First-principles data

Crystal  Symmetry  Case  Functional  Remark  Result
PtNiGe2  Pmc21  (010) surface, 5.9 Å film  DFT (LDA)  -  mean distance to the nearest neighbour 2.367 Å; distance between the film's outermost nuclei 4.463 Å; shortest distance between two atoms 2.348 Å
Ta<sub>2</sub>O<sub>5</sub> (110)  #65  11.1 Å slab  DFT-PBEsol  -  mean distance to the nearest neighbour 1.906 Å; distance between the film's outermost nuclei 9.576 Å; shortest distance between two atoms 1.836 Å
LiCu<sub>3</sub> (100)  #139  9.1 Å slab  DFT-PBE  -  mean distance to the nearest neighbour 2.505 Å; distance between the film's outermost nuclei 7.843 Å; shortest distance between two atoms 2.439 Å
rhombohedral Sb  R-3m  (0001) surface, 14.7 Å film  DFT-PBEsol  -  mean distance to the nearest neighbour 2.924 Å; distance between the film's outermost nuclei 12.62 Å; shortest distance between two atoms 2.924 Å
CeTe<sub>3</sub>  #63  atomically thin sheet, thickness 1 layer  PBE+D3(BJ)  -  mean distance to the nearest neighbour 3.147 Å; height between the outermost atoms 9.054 Å; lattice constant a 4.359 Å
InScO<sub>3</sub> (100)  #12  17.2 Å slab  DFT-PBEsol  -  mean distance to the nearest neighbour 2.049 Å; distance between the film's outermost nuclei 15.76 Å; shortest distance between two atoms 1.980 Å
Fe<sub>5</sub>Ni (100)  #65  4.0 Å slab  DFT-PBE  -  mean distance to the nearest neighbour 2.403 Å; distance between the film's outermost nuclei 2.040 Å; shortest distance between two atoms 2.384 Å
CdAs (001)  #61  8.2 Å slab  DFT-PBE  -  mean distance to the nearest neighbour 2.569 Å; distance between the film's outermost nuclei 5.955 Å; shortest distance between two atoms 2.493 Å
InZrCN  -  (110) film, about 9 Å thick (on the ordered crystal's own axes), with Al for the outermost In  DFT-PBE  -  mean distance to the nearest neighbour 2.149 Å; height between the outermost atoms 7.006 Å; distance from a replaced site to the nearest atom of the rest of the film 2.042 Å
ordered NbAs<sub>0.5</sub>P<sub>0.5</sub> (010)  #7  14.5 Å slab  DFT-PBE  -  mean distance to the nearest neighbour 2.532 Å; distance between the film's outermost nuclei 13.63 Å; shortest distance between two atoms 2.399 Å
In5P4As  R3m  (11-20) surface, 4.2 Å film  DFT-PBE  -  mean distance to the nearest neighbour 2.525 Å; distance between the film's outermost nuclei 2.897 Å; shortest distance between two atoms 2.509 Å
MoNi (101)  #123  12.8 Å slab  DFT-PBEsol  -  mean distance to the nearest neighbour 2.555 Å; distance between the film's outermost nuclei 10.59 Å; shortest distance between two atoms 2.535 Å
ordered Hf<sub>0.5</sub>Zr<sub>0.5</sub>STe<sub>0.75</sub>Se<sub>0.25</sub>  -  atomically thin sheet  DFT-PBE  -  mean distance to the nearest neighbour 2.650 Å; height between the outermost atoms 3.829 Å; lattice constant a 7.566 Å; lattice constant b 13.11 Å; mean distance from Se to its 3 nearest neighbours 2.679 Å; mean distance from Te to its 3 nearest neighbours 2.910 Å
ordered PbSe<sub>0.5</sub>Te<sub>0.5</sub> (11-20)  #166  8.9 Å slab  DFT-PBEsol  -  mean distance to the nearest neighbour 2.899 Å; distance between the film's outermost nuclei 6.900 Å; shortest distance between two atoms 2.852 Å
In<sub>3</sub>Ga<sub>3</sub>S<sub>2</sub>Se<sub>4</sub>  #8  atomically thin sheet, thickness 1 layer  PBE+D3(BJ)  -  mean distance to the nearest neighbour 2.486 Å; height between the outermost atoms 5.175 Å; lattice constant a 3.832 Å; lattice constant b 19.93 Å
M'-YTaO<sub>4</sub> (010)  #13  10.8 Å slab  DFT-PBEsol  -  mean distance to the nearest neighbour 1.958 Å; distance between the film's outermost nuclei 9.979 Å; shortest distance between two atoms 1.844 Å
LaFe<sub>2</sub>Ge<sub>2</sub> (100)  #139  10.2 Å slab  DFT-PBEsol  doubtful  mean distance to the nearest neighbour 2.442 Å; distance between the film's outermost nuclei 8.515 Å; shortest distance between two atoms 2.245 Å
SnGe  P63/mmc  (10-10) surface, 7.1 Å film  DFT-PBE  -  mean distance to the nearest neighbour 2.877 Å; distance between the film's outermost nuclei 5.830 Å; shortest distance between two atoms 2.869 Å
VO2  -  (100) film, about 11 Å thick, with S for the outermost O  DFT-PBEsol  -  mean distance to the nearest neighbour 1.901 Å; height between the outermost atoms 12.18 Å; distance from a replaced site to the nearest atom of the rest of the film 2.251 Å
Ga-I (010)  -  7.6 Å slab  DFT-PBEsol  -  mean distance to the nearest neighbour 2.628 Å; distance between the film's outermost nuclei 5.558 Å; shortest distance between two atoms 2.561 Å
CuGaS2  P3m1  (11-20) surface, 3.8 Å film  DFT-PBE  -  mean distance to the nearest neighbour 2.216 Å; distance between the film's outermost nuclei 2.578 Å; shortest distance between two atoms 2.192 Å
MoMn (100)  #65  6.2 Å slab  DFT-PBE  -  mean distance to the nearest neighbour 2.540 Å; distance between the film's outermost nuclei 4.944 Å; shortest distance between two atoms 2.478 Å
rammelsbergite (NiAs2)  Pnnm  (100) surface, 7.1 Å film  DFT-PBEsol  -  mean distance to the nearest neighbour 2.276 Å; distance between the film's outermost nuclei 6.605 Å; shortest distance between two atoms 2.247 Å
SnSiC2  P3m1  (11-20) surface, 8.4 Å film  DFT-PBE  -  mean distance to the nearest neighbour 1.953 Å; distance between the film's outermost nuclei 7.635 Å; shortest distance between two atoms 1.771 Å
TiMoN<sub>2</sub> (10-10)  #164  7.3 Å slab  DFT (LDA)  -  mean distance to the nearest neighbour 2.057 Å; distance between the film's outermost nuclei 6.068 Å; shortest distance between two atoms 1.972 Å
orthorhombic MgSiN2  Pna21  (010) surface, 9.7 Å film  DFT-PBE  -  mean distance to the nearest neighbour 1.799 Å; distance between the film's outermost nuclei 8.492 Å; shortest distance between two atoms 1.647 Å
B<sub>3</sub>N<sub>2</sub>As (100)  #12  16.2 Å slab  DFT-PBE  -  mean distance to the nearest neighbour 1.588 Å; distance between the film's outermost nuclei 14.36 Å; shortest distance between two atoms 1.439 Å
wurtzite InSb (10-10)  #186  4.0 Å slab  DFT-PBE  -  mean distance to the nearest neighbour 2.842 Å; distance between the film's outermost nuclei 2.272 Å; shortest distance between two atoms 2.842 Å
Al2SbP  R3m  (11-20) surface, 8.2 Å film  DFT-PBEsol  -  mean distance to the nearest neighbour 2.427 Å; distance between the film's outermost nuclei 7.270 Å; shortest distance between two atoms 2.339 Å
CrPtTe<sub>2</sub> (11-20)  #164  4.2 Å slab  DFT-PBEsol  -  mean distance to the nearest neighbour 2.649 Å; distance between the film's outermost nuclei 2.706 Å; shortest distance between two atoms 2.643 Å
NiAl (001)  #59  5.1 Å slab  DFT-PBE  -  mean distance to the nearest neighbour 2.422 Å; distance between the film's outermost nuclei 3.312 Å; shortest distance between two atoms 2.422 Å
ferroelectric orthorhombic ZrO<sub>2</sub> (100)  -  7.9 Å slab  DFT-PBEsol  -  mean distance to the nearest neighbour 2.019 Å; distance between the film's outermost nuclei 7.164 Å; shortest distance between two atoms 2.013 Å